monoclinic Mg₃Zn₅O₈ [Pm], +2% strain along [001], no Poisson relaxation
functional: r2SCAN meta-GGA
electron effective mass: 0.27 electron masses

trigonal TiO₂ [P3₂21], +1.5% (0001) biaxial strain, out-of-plane dimension fixed
functional: GGA-PBEsol
remark: doubtful
electron effective mass: 1.14 electron masses
lab value: unstrained TiO2 (anatase, I41/amd): electron mass 1 m_e (smallest effective mass, slightly oxygen-deficient)

monoclinic Au₂AsPO₈ [C2]
functional: PBEsol+D3(BJ)
electron effective mass: 2.95 electron masses

tetragonal Ca₄ZnO₅ [I4/mmm], ε_[001] = +0.8%, uniaxial
functional: GGA-PBE
electron effective mass: 0.46 electron masses

rhombohedral ScBi₂FeO₆ [R3]
functional: r2SCAN+rVV10
remark: not the ground state; doubtful
electron effective mass: 3.60 electron masses

triclinic Mg₃CdGe₂Si₂N₈ [P1]
functional: GGA-PBE
electron effective mass: 0.26 electron masses

HfZrSe₄, nanosheet, uniaxial strain εyy = +2.4%, y in-plane and ⊥ shortest lattice vector
functional: GGA-PBEsol
remark: doubtful
electron effective mass: 0.30 electron masses

Mg5Zn2S7 [Immm]
functional: r2SCAN meta-GGA
electron effective mass: 0.48 electron masses

cubic NaCu₃HfSe₄ [P4̄3m]
functional: GGA-PBEsol
electron effective mass: 0.26 electron masses

Ba3HfTi2O9 [Cmmm]
functional: GGA-PBE
electron effective mass: 0.68 electron masses

Ge3Si3N8 [R3], -3% biaxial strain in the (0001) plane
functional: GGA-PBE
electron effective mass: 0.38 electron masses

tetragonal MgLaYO₄ [I4mm]
functional: r2SCAN meta-GGA
electron effective mass: 0.54 electron masses

trigonal HgMg₃S₂Te₂ [P3m1]
functional: GGA-PBEsol
electron effective mass: 0.12 electron masses

Li2MgTa2O7 [I4/mmm]
functional: GGA-PBEsol
electron effective mass: 0.43 electron masses

Ta3VO10 [Amm2], +0.8% biaxial strain in the (001) plane
functional: r2SCAN meta-GGA
remark: doubtful
electron effective mass: 1.49 electron masses

orthorhombic BiNbO₄ [Pnna]
functional: WC
electron effective mass: 0.92 electron masses